DFT results

a single Sb adatom on Re(0001) / r2SCAN+rVV10 / shortest interatomic distance to Re at the equilibrium adsorption site (lowest in energy): 2.72 Å / vertical distance above the outermost atom of the clean surface, at the minimum-energy site: 2.26 Å / Bader charge at the preferred adsorption site: 0.02 e / unsigned Hirshfeld spin moment of the adatom in its ground-state adsorption site: 0.00 Bohr magnetons / energy in the hcp hollow less that in the fcc hollow: 0.116 eV